First-principles data

We ran r2SCAN meta-GGA on ordered Hf<sub>0.25</sub>Zr<sub>0.75</sub>O<sub>2</sub> [P1] and found that its C<sub>11</sub> is 395 GPa, its C<sub>12</sub> is 128 GPa, its C<sub>13</sub> is 140 GPa, its C<sub>22</sub> is 387 GPa, its C<sub>23</sub> is 105 GPa and its C<sub>33</sub> is 363 GPa.
We ran r2SCAN meta-GGA on La<sub>4</sub>Mg<sub>5</sub>Ge<sub>6</sub> [Cmc2<sub>1</sub>] and found that its C<sub>11</sub> is 128 GPa, its C<sub>12</sub> is 36.8 GPa, its C<sub>13</sub> is 32.9 GPa, its C<sub>22</sub> is 118 GPa, its C<sub>23</sub> is 25.0 GPa and its C<sub>33</sub> is 119 GPa.
When C16H14CdO7 [P-1] is calculated with r2SCAN+rVV10, the C<sub>44</sub> is 6.8 GPa, the C<sub>55</sub> is 41.0 GPa, the C<sub>66</sub> is 10.6 GPa, the C<sub>14</sub> is 2.5 GPa, the C<sub>15</sub> is -27.3 GPa and the C<sub>16</sub> is 0.6 GPa.
We ran r2SCAN meta-GGA on CoPSe [P2<sub>1</sub>/c] and found that its C<sub>11</sub> is 289 GPa, its C<sub>12</sub> is 51.4 GPa, its C<sub>13</sub> is 55.0 GPa, its C<sub>22</sub> is 348 GPa, its C<sub>23</sub> is 48.7 GPa and its C<sub>33</sub> is 310 GPa.
We ran r2SCAN meta-GGA on Y4CuSe2S [P2/m] and found that its C<sub>44</sub> is 50.9 GPa, its C<sub>55</sub> is 50.3 GPa, its C<sub>66</sub> is 41.8 GPa, its C<sub>15</sub> is -18.5 GPa, its C<sub>25</sub> is 24.3 GPa and its C<sub>35</sub> is -1.1 GPa.
When In<sub>2</sub>TeO<sub>6</sub> [Pnnm] is calculated with r2SCAN meta-GGA, the C<sub>11</sub> is 114 GPa, the C<sub>12</sub> is 76.8 GPa, the C<sub>13</sub> is 107 GPa, the C<sub>22</sub> is 272 GPa, the C<sub>23</sub> is 105 GPa and the C<sub>33</sub> is 237 GPa.
We ran r2SCAN+rVV10 on C12H14N2O3S [P-1] and found that its C<sub>11</sub> is 21.5 GPa, its C<sub>12</sub> is 6.6 GPa, its C<sub>13</sub> is 4.8 GPa, its C<sub>22</sub> is 29.0 GPa, its C<sub>23</sub> is 12.2 GPa and its C<sub>33</sub> is 31.7 GPa.
When CuAlSeS [I2<sub>1</sub>2<sub>1</sub>2<sub>1</sub>] is calculated with r2SCAN meta-GGA, the C<sub>11</sub> is 106 GPa, the C<sub>12</sub> is 63.7 GPa, the C<sub>13</sub> is 66.1 GPa, the C<sub>22</sub> is 108 GPa, the C<sub>23</sub> is 65.8 GPa and the C<sub>33</sub> is 111 GPa.
When Sc<sub>4</sub>BiSbTe<sub>2</sub> [P2/m] is calculated with r2SCAN+rVV10, the C<sub>44</sub> is 55.5 GPa, the C<sub>55</sub> is 55.3 GPa, the C<sub>66</sub> is 41.3 GPa, the C<sub>15</sub> is -20.5 GPa, the C<sub>25</sub> is 19.9 GPa and the C<sub>35</sub> is -0.1 GPa.
When C<sub>10</sub>H<sub>8</sub>MnO<sub>6</sub> [C2/c] is calculated with r2SCAN+rVV10, the C<sub>46</sub> is -2.8 GPa.
When Y<sub>2</sub>GeRuO<sub>8</sub> [C2] is calculated with r2SCAN meta-GGA (remark: elastically unstable), the C<sub>11</sub> is 302 GPa, the C<sub>12</sub> is 90.7 GPa, the C<sub>13</sub> is 110 GPa, the C<sub>22</sub> is 233 GPa, the C<sub>23</sub> is 117 GPa and the C<sub>33</sub> is 285 GPa.
We ran r2SCAN meta-GGA on Zn<sub>2</sub>Ga<sub>5</sub>Al<sub>4</sub> [P-1] and found that its C<sub>45</sub> is -1.2 GPa, its C<sub>46</sub> is 0.2 GPa and its C<sub>56</sub> is -5.5 GPa.